Calculated properties

1. Ga₉In₃O₁₇ in No. 194: r²SCAN+rVV10 formation energy from the elements -2.0 eV/atom
2. CuIrHf₂Ge₂ in No. 122: HSE06 calculated direct gap Eg^dir 0.90 eV, density 11.52 g/cm3, ΔE vs. competing phases 79 meV per atom